| Formula | Symmetry | Theory | Result |
|---|---|---|---|
| pyrite-type RuS$_{2}$ | Pa$\bar{3}$ | r²SCAN, without spin-orbit coupling, at 300 K | m*$_{DOS}$,e 0.38 m_0; density of states effective mass of holes m$_{dh}$ 6.41 m_0 |
| TlTbSe$_{2}$ | R$\bar{3}$m | r2SCAN meta-GGA | m*$_{DOS}$,e 3.41 m_0; density of states effective mass of holes m$_{dh}$ 0.31 m_0; minimum energy separation to the next conduction band for states near the CBM 0.14 eV; effective electron mass m$_{n}$* in the direction of lowest mass 0.50 m_0; electron effective mass in the heaviest direction 6.27 m_0; energy of the lowest opposite-spin conduction state above the conduction band minimum 0.00 eV |
| WN$_{2}$ | P6$_{4}$22 | r²SCAN, without spin-orbit coupling, at 300 K | m*$_{DOS}$,e 0.30 m_0; density of states effective mass of holes m$_{dh}$ 1.95 m_0 |
| Sr$_{2}$CdZnS$_{4}$ | I$\bar{4}$2m | r2SCAN meta-GGA | m*$_{DOS}$,e 0.26 m_0; density of states effective mass of holes m$_{dh}$ 3.04 m_0; minimum energy separation to the next conduction band for states near the CBM 1.19 eV; effective electron mass m$_{n}$* in the direction of lowest mass 0.25 m_0; electron effective mass in the heaviest direction 0.30 m_0; energy of the lowest opposite-spin conduction state above the conduction band minimum 0.00 eV |
| GdBiTe$_{3}$ | R3m | r²SCAN+rVV10 | m*$_{DOS}$,e 1.28 m_0; density of states effective mass of holes m$_{dh}$ 0.73 m_0; minimum energy separation to the next conduction band for states near the CBM 0.18 eV; effective electron mass m$_{n}$* in the direction of lowest mass 0.82 m_0; electron effective mass in the heaviest direction 1.11 m_0; energy of the lowest opposite-spin conduction state above the conduction band minimum 0.02 eV |
| AgBiO$_{2}$ | P2$_{1}$/m | r2SCAN meta-GGA | m*$_{DOS}$,e 0.50 m_0; density of states effective mass of holes m$_{dh}$ 2.97 m_0; average hole effective mass (r2SCAN) 1.47 m_0; minimum energy separation to the next conduction band for states near the CBM 1.43 eV; effective electron mass m$_{n}$* in the direction of lowest mass 0.40 m_0; electron effective mass in the heaviest direction 0.62 m_0 |
| chalcopyrite-type CuPN$_{2}$ | - | a calculation of effective masses (r²SCAN on HSE06's structure, without spin-orbit coupling) | m*$_{DOS}$,e 0.42 m_0; density of states effective mass of holes m$_{dh}$ 8.61 m_0; average hole effective mass 4.01 m_0; minimum energy separation to the next conduction band for states near the CBM 0.23 eV; effective electron mass m$_{n}$* in the direction of lowest mass 0.37 m_0; electron effective mass in the heaviest direction 0.55 m_0 |
| Li$_{10}$SiP$_{2}$S$_{12}$ | P4$_{2}$mc | a calculation of effective masses (r²SCAN on HSE06's structure, without spin-orbit coupling) | m*$_{DOS}$,e 0.57 m_0; density of states effective mass of holes m$_{dh}$ 6.43 m_0; average hole effective mass 5.66 m_0; minimum energy separation to the next conduction band for states near the CBM 0.40 eV; effective electron mass m$_{n}$* in the direction of lowest mass 0.59 m_0; electron effective mass in the heaviest direction 0.59 m_0 |
| AgZnGaTe3 | Cm | r²SCAN+rVV10 | m*$_{DOS}$,e 0.11 m_0; density of states effective mass of holes m$_{dh}$ 1.91 m_0; minimum energy separation to the next conduction band for states near the CBM 1.36 eV; effective electron mass m$_{n}$* in the direction of lowest mass 0.09 m_0; electron effective mass in the heaviest direction 0.15 m_0; energy of the lowest opposite-spin conduction state above the conduction band minimum 0.00 eV |
| Cd$_{2}$P$_{2}$O$_{7}$ | P$\bar{1}$ | r²SCAN+rVV10 | m*$_{DOS}$,e 0.43 m_0; density of states effective mass of holes m$_{dh}$ 3.68 m_0; minimum energy separation to the next conduction band for states near the CBM 2.29 eV; effective electron mass m$_{n}$* in the direction of lowest mass 0.42 m_0; electron effective mass in the heaviest direction 0.45 m_0; energy of the lowest opposite-spin conduction state above the conduction band minimum 0.00 eV |
| SrV2O5 | Pmmn | r²SCAN+rVV10 | m*$_{DOS}$,e 6.30 m_0; density of states effective mass of holes m$_{dh}$ 15.22 m_0; minimum energy separation to the next conduction band for states near the CBM 0.00 eV; effective electron mass m$_{n}$* in the direction of lowest mass 1.20 m_0; energy of the lowest opposite-spin conduction state above the conduction band minimum 0.00 eV; interband spacing to the next-higher band at the electron band edge 0.23 eV |
| Cu$_{2}$GaBSe$_{4}$ | I$\bar{4}$ | r2SCAN meta-GGA | m*$_{DOS}$,e 0.14 m_0; density of states effective mass of holes m$_{dh}$ 1.22 m_0; minimum energy separation to the next conduction band for states near the CBM 0.66 eV; effective electron mass m$_{n}$* in the direction of lowest mass 0.15 m_0; electron effective mass in the heaviest direction 0.15 m_0; energy of the lowest opposite-spin conduction state above the conduction band minimum 0.00 eV |
| Ba$_{2}$ZnSi$_{2}$O$_{7}$ | C2/c | r²SCAN+rVV10 | m*$_{DOS}$,e 0.43 m_0; density of states effective mass of holes m$_{dh}$ 4.24 m_0; minimum energy separation to the next conduction band for states near the CBM 0.92 eV; effective electron mass m$_{n}$* in the direction of lowest mass 0.43 m_0; electron effective mass in the heaviest direction 0.45 m_0; energy of the lowest opposite-spin conduction state above the conduction band minimum 0.00 eV |
| β-NbON | - | r²SCAN, without spin-orbit coupling, at 300 K | m*$_{DOS}$,e 1.29 m_0; density of states effective mass of holes m$_{dh}$ 3.12 m_0 |
| K$_{3}$Sc(PO$_{4}$)$_{2}$ | P$\bar{3}$m1 | r²SCAN+rVV10 | m*$_{DOS}$,e 2.03 m_0; density of states effective mass of holes m$_{dh}$ 11.89 m_0; minimum energy separation to the next conduction band for states near the CBM 0.10 eV; effective electron mass m$_{n}$* in the direction of lowest mass 1.37 m_0; electron effective mass in the heaviest direction 8.34 m_0; energy of the lowest opposite-spin conduction state above the conduction band minimum 0.00 eV |
| BiMg$_{2}$O$_{2}$(AsO$_{4}$) | Cmcm | r²SCAN+rVV10 | m*$_{DOS}$,e 2.14 m_0; density of states effective mass of holes m$_{dh}$ 7.16 m_0; minimum energy separation to the next conduction band for states near the CBM 0.96 eV; effective electron mass m$_{n}$* in the direction of lowest mass 0.44 m_0; electron effective mass in the heaviest direction 32.6 m_0; energy of the lowest opposite-spin conduction state above the conduction band minimum 0.00 eV |
| BaCu$_{2}$GeS$_{4}$ | P3$_{1}$21 | a calculation of effective masses (r²SCAN on HSE06's structure, without spin-orbit coupling) | m*$_{DOS}$,e 0.23 m_0; density of states effective mass of holes m$_{dh}$ 1.59 m_0; average hole effective mass 1.31 m_0; minimum energy separation to the next conduction band for states near the CBM 0.54 eV; effective electron mass m$_{n}$* in the direction of lowest mass 0.24 m_0; electron effective mass in the heaviest direction 0.25 m_0 |
| SrBiO2Cl | Cmcm | r²SCAN+rVV10 | m*$_{DOS}$,e 1.27 m_0; density of states effective mass of holes m$_{dh}$ 6.91 m_0; minimum energy separation to the next conduction band for states near the CBM 0.55 eV; effective electron mass m$_{n}$* in the direction of lowest mass 0.45 m_0; electron effective mass in the heaviest direction 3.51 m_0; energy of the lowest opposite-spin conduction state above the conduction band minimum 0.00 eV |
| K2AsP2 | Fmmm | r2SCAN meta-GGA | m*$_{DOS}$,e 2.42 m_0; density of states effective mass of holes m$_{dh}$ 0.79 m_0; average hole effective mass (r2SCAN) 0.72 m_0; minimum energy separation to the next conduction band for states near the CBM 0.05 eV; effective electron mass m$_{n}$* in the direction of lowest mass 0.55 m_0; electron effective mass in the heaviest direction 3.38 m_0 |
| Cu$_{4}$CdZnSi$_{2}$S$_{8}$ | P$\bar{4}$2m | r²SCAN, without spin-orbit coupling, at 300 K | m*$_{DOS}$,e 0.24 m_0; density of states effective mass of holes m$_{dh}$ 2.03 m_0 |
| Sr$_{2}$FeTaO$_{6}$ | C2/m | r²SCAN+rVV10 | m*$_{DOS}$,e 6.04 m_0; density of states effective mass of holes m$_{dh}$ 3.45 m_0; minimum energy separation to the next conduction band for states near the CBM 0.01 eV; effective electron mass m$_{n}$* in the direction of lowest mass 1.50 m_0; electron effective mass in the heaviest direction 29.36 m_0; energy of the lowest opposite-spin conduction state above the conduction band minimum 0.00 eV |
| SrSc2S4 | Pnma | r2SCAN meta-GGA | m*$_{DOS}$,e 0.78 m_0; density of states effective mass of holes m$_{dh}$ 1.25 m_0; minimum energy separation to the next conduction band for states near the CBM 0.18 eV; effective electron mass m$_{n}$* in the direction of lowest mass 0.36 m_0; electron effective mass in the heaviest direction 1.48 m_0; energy of the lowest opposite-spin conduction state above the conduction band minimum 0.00 eV |